Calculated properties

amorphous HfO₂ with 6.7 × 10¹⁴ F atoms/cm², reaction F* + Hf(NEtMe)4 → NEtMe* + HfF(NEtMe)3 (Hf(NEtMe)4 = tetrakis(ethylmethylamido)hafnium), simulation cell cross-section 1.19 nm² by optB88-vdW//r2SCAN+rVV10 (remark: not checked against measurements; one patch of a glass that a learned potential made; the slab has a lower form) → reaction energy (from the separated reactants to the adsorbed products) -2.44 eV, reaction energy (from the separated reactants to the separated products) -0.34 eV, desorption energy of the gaseous product 2.10 eV